PBE+D3(BJ) gives GaAl2InO6 [Cm] (remark: doubtful: it includes the strain energy of another functional's geometry) an energy of mixing from GaAl3O6 and GaIn3O6 in the Cm structure of 60.44 meV/atom.